According to VASP (PBEsol with hybrid band edges), a crystal of MoS₂ grown at anion share 1 and a temperature of 1000 °C, with arsenic doping of 10^18.35 per cm³ has a log10 of the hole concentration in cm⁻³ of 17.15, an E_A − E_V of 0.196 eV and a dopant supersaturation of 0.922 eV.

According to PySCF (PBE-D3), the system with formula (HF)₃(HBr)(CH₃SH) has an E_b per molecule of 32.0 kJ/mol, a nonadditive fraction of the interaction energy of 36.8 % and a lowest monomer removal energy of 39.3 kJ/mol.